Simulation summary

Mo2NiCo (P4/mmm), on the lattice of Mo2RhCo / r²SCAN+rVV10 (remark: doubtful) / mean Fermi speed: 3.942 10⁵ m/s
ScSe (P63/mmc), in the ScTe lattice / DFT (PBEsol) (remark: doubtful) / mean Fermi speed: 2.537 10⁵ m/s
Ga2AuPd (P4/mmm) / HSE03 (remark: doubtful) / mean Fermi speed: 11.03 10⁵ m/s
BiLu (Pm-3m) / DFT (r2SCAN) (remark: doubtful) / mean Fermi speed: 4.929 10⁵ m/s
LiNi2Mn (Fm-3m) / MS-B86bl / mean Fermi speed: 4.429 10⁵ m/s / spin polarisation near the Fermi level: -4.88 % / maximum spin magnetic moment on a single atom: 3.450 μB
B2 IrAl (Pm-3m), +0.75% uniaxial strain along [001] / DFT (LDA) (remark: doubtful) / mean Fermi speed: 3.941 10⁵ m/s
L10 CuAu (P4/mmm), uniaxially strained by +0.8% along [110] / WC (remark: doubtful) / mean Fermi speed: 9.422 10⁵ m/s
AlTa (Pm-3m) / DFT (LDA) (remark: doubtful) / mean Fermi speed: 4.729 10⁵ m/s
Au2Ba (P6/mmm) / SOGGA11 (remark: doubtful) / mean Fermi speed: 6.958 10⁵ m/s
PtCoMn2 (P4/mmm) / DFT (PBEsol) (remark: doubtful) / mean Fermi speed: 3.689 10⁵ m/s
NiAs-type ScTe (P63/mmc) / DFT (PBEsol) (remark: doubtful) / mean Fermi speed: 3.140 10⁵ m/s
L12 Fe3Pt (Pm-3m), +4.5% uniaxial strain along [110], other dimensions held / optB88-vdW / mean Fermi speed: 2.908 10⁵ m/s / spin polarisation near the Fermi level: -67.10 % / maximum spin magnetic moment on a single atom: 2.752 μB [lab value: unstrained Fe3Pt (ordered fcc, Pm-3m): ordered moment = 2.7 μB (for Fe)]
ZnRhTe (F-43m), +1.2% biaxial strain in the (110) plane / vdW-DF2 / mean Fermi speed: 5.016 10⁵ m/s / strain energy: 1.070 meV atom⁻¹ / average in-plane stress (σ_xx + σ_yy)/2 (tensile > 0): 0.615 GPa
YBi (Pm-3m) / DFT (LDA) (remark: doubtful) / mean Fermi speed: 3.420 10⁵ m/s
RhTi (P4/mmm) / DFT (r2SCAN) / mean Fermi speed: 3.571 10⁵ m/s
VRh3 (Pm-3m), +1.6% biaxial strain in the (001) plane / DFT (LDA) / mean Fermi speed: 4.637 10⁵ m/s
HfPo (P63/mmc) / DFT (PBEsol) (remark: doubtful) / mean Fermi speed: 4.011 10⁵ m/s
gamma-CuTi-type AgTi, uniaxially strained by -0.8% along [110] / DFT (r2SCAN) (remark: doubtful) / mean Fermi speed: 4.076 10⁵ m/s
anti-CdI2-type Ta2C, biaxially strained by -4.5% in the (10-10) plane, cell otherwise fixed / SCAN (remark: doubtful) / mean Fermi speed: 4.438 10⁵ m/s
MoZr2Cd (P4/mmm) / TM (remark: doubtful) / mean Fermi speed: 3.534 10⁵ m/s
tetragonal CsO2 (I4/mmm), +2.4% biaxial strain in the (001) plane, other dimensions held / DFT (PBEsol) / mean Fermi speed: 0.977 10⁵ m/s / strain energy: 3.205 meV atom⁻¹ / average in-plane stress (σ_xx + σ_yy)/2 (tensile > 0): 1.155 GPa
In2CaSb (P4/mmm), in the CaIn2Bi lattice / AM05 (remark: doubtful) / mean Fermi speed: 7.189 10⁵ m/s
In2ZnAg (R-3m) / AM05 (remark: doubtful) / mean Fermi speed: 9.713 10⁵ m/s
PtNb (P4/nmm), in the NbCu lattice / DFT (LDA) (remark: doubtful) / mean Fermi speed: 4.657 10⁵ m/s